Computed values

Formula & Symmetry & System & Theory & Density of states within about 0.2 eV of the Fermi level [states/eV per atom] \\
\hline
HfPt2Se6 & P-3m1 & - & PBEsol & 0.138 \\
alpha-tantalum hemicarbide & P-3m1 & - & MS2 & 0.227 \\
Hf6CN3 & Pm & +0.75% biaxial strain in the (100) plane & LAK & 0.314 \\
MoPd3Si4 & Pm & at 8 GPa & PBE & 0.409 \\